{"compound": "interstitial O2 in low-density a-InGaZnO4 (4.75 g/cm³)", "system": "at a site beside a void where it rests at charge 0 as a triplet O2 molecule, with O bonded to no metal, and O bonded to no metal", "method": "HSE06 (relaxed in HSE06)", "remark": "a learned potential made the glass; not checked against measurements, and a related check on crystals missed; one site in one model; includes a lasting rearrangement of the glass", "E_CBM - E(-/2-) [eV]": 0.07}